{"compound": "monoclinic La3NiPd2", "space_group": "P21/m", "method": "r2SCAN meta-GGA", "colour parameter L*": 78, "colour parameter a*": 2, "yellowness (b*)": 6, "C*": 6}